First-principles data

formula, space group, case, theory, result
aluminum ruthenium molybdenum nitride (AlRu2MoN4), P3m1, in the CrRu2MoN4 lattice, v2-sregTM, calculated Eg 0.0 eV
C4H4As8, P2_1/c, under 4 GPa, r²SCAN+D3(BJ)-ATM, mean atomic volume 15 Å³ per atom